Computed values

PBE0-D3(BJ)//ωB97X-D3(BJ) predicts that the gas-phase dipolar dissociation e⁻ + CuCl(C2H4) → CuCl⁻ + C2H4⁺ + e⁻ (remark: not checked against measurements) has a thermochemical reaction threshold ΔE(0 K) of 10.52 eV.